Calculated properties

Task: estimate the DFT-r2SCAN result for Sc$_{2}$SeS [P6$_{3}$/mmc].
Answer: electronic DOS in a window of about ±0.4 eV centered on the Fermi energy 0.404 states/eV per atom

Task: estimate the r²SCAN+rVV10 result for Mg$_{3}$Y$_{3}$PtCuAl [P3].
Answer: electronic DOS in a window of about ±0.4 eV centered on the Fermi energy 0.658 states/eV per atom

Task: estimate the HISS result for Ca$_{2}$YAu$_{3}$ [C2/m].
Answer: electronic DOS in a window of about ±0.4 eV centered on the Fermi energy 0.512 states/eV per atom

Q: What does DFT (LDA) give for Ti6SnGePt [P-6]?
A: The electronic DOS in a window of about ±0.4 eV centered on the Fermi energy is 1.080 states/eV per atom.